Formula, Space group, System, Functional, Remark, Substitution energy [eV]
Ag₃CuIn₄Te₈, P4̄, "Bi_{Te} center (next to 1 Ag, 1 Cu and 2 In), 1 in 16", GGA-PBEsol, -, 1.1
ordered Sc₀.₅In₀.₂₅Al₀.₂₅N, Cmmm, "Mg_{Al} center, 1 in 6", LDA, doubtful: it includes the strain energy of another functional's geometry, 1.3